Calculated properties

According to DFT (PBEsol), silver segregated at the Mo(110)∥Ti(0001) coincidence interface (one solute per 1.05 nm² of interface, lattice-matched at 15:14 surface cells with a 0.4° twist, mismatch strain of 1.4% and -0.6% taken up by Ti) (remark: not checked against measurements; an idealized interface, with no sites tried inside the Ti; the partner has distorted; a lower, rearranged form isn't counted) has a minimum segregation energy over all sites, relative to a substitutional site in bulk Mo (negative if bound) of -0.70 eV.